DFT results

According to r²SCAN, Ca3NpN4 (I4/mmm) has a calculated bandgap energy of 1.44 eV.

At the r²SCAN level, Rh5PtZn6 (Cmmm) shows a N(EF) with SOC of 0.41 per eV per atom and an E_coh with spin-orbit coupling of 3.83 eV atom⁻¹.

According to r²SCAN, Rb3KMg2Sn2 (Pm) has an electron effective mass of 0.36 mₑ.

According to r²SCAN+U, MgNb4VO12 (P1) has a formation enthalpy of -2.88 eV atom⁻¹.

According to r²SCAN, ThCo9Si2 (I41/amd) has a N(EF) with SOC of 0.68 per eV per atom.

According to r²SCAN, CaAl2Si2O8 (P21) has an electron effective mass of 0.52 mₑ.

According to HSE06, CaPbHgO4 (P2/m) has a calculated bandgap energy of 1.42 eV.

At the r²SCAN level, Mg8PtIn5 (I-4m2) shows an absorptive part of the interband relative permittivity at 3 eV of 8.2 and an absorptive part of the interband relative permittivity at 5 eV of 2.2.

At the r²SCAN level, ScAg8 (I4/mmm) shows an absorptive part of the interband relative permittivity at 3 eV of 7.3 and an absorptive part of the interband relative permittivity at 5 eV of 6.6.

At the r²SCAN+U level, Li6Fe5O12 (C2) shows an average volume of lithium atoms by Bader partitioning of 2.8 Å³, an average volume of iron atoms by Bader partitioning of 7.1 Å³ and an average volume of oxygen atoms by Bader partitioning of 13.0 Å³.

According to HSE06, Cs5Br4Cl (Immm) has a calculated bandgap energy of 5.60 eV.

According to r²SCAN+rVV10, La5Se6 (C2/m) has a K0 of 58 GPa.

According to r²SCAN, CrFe4Pd (F-43m) has an average volume per atom of 13.0 Å^3/atom.

According to r²SCAN+rVV10, CsRbCdBr4 (Ama2) has a me* (DOS) of 0.47 mₑ, a NC (300 K) of 8e+18 cm^-3, a splitting between the lowest and second-lowest conduction bands of 0.72 eV, a hole effective mass mh* of 4.9 mₑ, a valence band DOS mass of 7.4 mₑ and a valence band effective density of states Nv at 300 K of 5e+20 cm^-3.

According to r²SCAN, Sr2IrInN (P4/mmm) has a reflectivity (450 nm) of 42 %, a reflectivity (550 nm) of 60 %, a reflectivity (633 nm) of 72 % and a reflectivity (650 nm) of 72 %.

At the r²SCAN level, ScNi3Ga2 (P6/mmm) (remark: metallic, and in good metals electrons carry most of the heat) shows a B/G ratio of 1.73, a longitudinal sound velocity of 6.07 km s⁻¹, a transverse sound velocity of 3.47 km s⁻¹, a mean sound velocity vm of 3.86 km s⁻¹, a Debye temperature of 478 K and a κph,min of 1.3 W/mK.

At the r²SCAN shifted to the HSE06 gap + spin-orbit coupling level, Ba2MgBi2 (Ibam) shows a calculated excess of the optical onset over the energy gap of 0.38 eV, an energy at which direct absorption first reaches 10 per micrometre of 1.53 eV, an absorption coefficient at 589 nm from direct transitions of 26 per μm and a maximum theoretical PV efficiency for a 0.5-micrometer-thick absorber (direct absorption only) of 14.8 %.

According to r²SCAN, Sc5MgRu6 (Immm) has an absorptive part of the interband relative permittivity at 3 eV of 12 and an absorptive part of the interband relative permittivity at 5 eV of 13.

At the r²SCAN+rVV10 level, Rb3NpSb2Te6 (C2/m) shows an occupied Sb 5s band center relative to the valence band maximum of -8.48 eV, a per-atom electron population of the occupied Sb(5p) states of 2.6, a per-atom electron population of the occupied Te(5s) states of 1.8, an occupied Te 5s band center relative to the valence band maximum of -10.52 eV, a per-atom electron population of the occupied Te(5p) states of 4.7 and an occupied Te 5p band center relative to the valence band maximum of -1.91 eV.

According to r²SCAN, BaNb3S6 (P63/mcm) has a mean net atomic charge of Ba from Bader analysis of 1.55 e, a mean net atomic charge of Nb from Bader analysis of 1.62 e and a mean net atomic charge of S from Bader analysis of -1.07 e.

According to r²SCAN, Nb14RhIr (Cmmm) has an average volume of niobium atoms by Bader partitioning of 16.9 Å³, an average volume of rhodium atoms by Bader partitioning of 19.8 Å³ and an average volume of iridium atoms by Bader partitioning of 22.5 Å³.

At the r²SCAN level, Mg2NiAu4 (I4/mmm) shows a mean net atomic charge of Mg from Bader analysis of 1.62 e, a mean net atomic charge of Ni from Bader analysis of -0.10 e and a mean net atomic charge of Au from Bader analysis of -0.79 e.

According to r²SCAN, Ir2Zn3Sn2 (P63/mmc) has a mean net atomic charge of Ir from Bader analysis of -1.31 e, a mean net atomic charge of Zn from Bader analysis of 0.41 e and a mean net atomic charge of Sn from Bader analysis of 0.69 e.

According to r²SCAN, SrNiC2 (Amm2) has a conduction-band effective mass along a of 0.71 mₑ, an effective mass of electrons along the crystallographic b axis of 1.3 mₑ and an electron effective mass along the c axis of 2.1 mₑ.

According to r²SCAN+rVV10, C28H28Br2N4O10Zn (P-1) has an average volume per atom of 9.8 Å^3/atom.

According to r²SCAN+rVV10, C12H22N2O3S (Pc) has an electric field gradient Vzz at S of -1.69 ×10²¹ V/m², a (Vxx − Vyy)/Vzz at the S site of 0.58, a S quadrupolar coupling magnitude of 2.83 MHz and a highest nuclear quadrupole resonance frequency of sulfur of 1.49 MHz.

According to r²SCAN, ScAg6Zn8 (R-3) has a ρλ product along the least favorable axis of 18.6 ×10⁻¹⁶ Ω m².

According to r²SCAN, CaPdBi (Pnma) has a 11 component of the elastic stiffness tensor in Voigt notation of 84.3 GPa, a 12 component of the elastic stiffness tensor in Voigt notation of 35.6 GPa, a 13 component of the elastic stiffness tensor in Voigt notation of 42.0 GPa, a 22 component of the elastic stiffness tensor in Voigt notation of 119 GPa, a 23 component of the elastic stiffness tensor in Voigt notation of 69.1 GPa and a 33 component of the elastic stiffness tensor in Voigt notation of 115 GPa.

At the r²SCAN+rVV10 level, boron thiophosphate (P222) shows a me* (DOS) of 6.6 mₑ, a NC (300 K) of 4.2e+20 cm^-3, a splitting between the lowest and second-lowest conduction bands of 0.03 eV, a hole effective mass mh* of 1.7 mₑ, a valence band DOS mass of 2.1 mₑ and a valence band effective density of states Nv at 300 K of 7.4e+19 cm^-3.

At the r²SCAN level, YIn4 (Imma) shows a L* of 89, an a* of 0.00, a CIELAB yellow-blue coordinate b* of 0.00 and a CIE 1976 a,b chroma of 0.00.

At the r²SCAN level, NaTiF5 (C2/c) shows a calculated minimum direct band gap of 4.67 eV.

At the r²SCAN level, Ti4AgGa5 (P4/mmm) shows a shortest Ti–Ga bond length of 2.76 Å and a first-neighbor distance r(Ag–Ag) of 2.82 Å.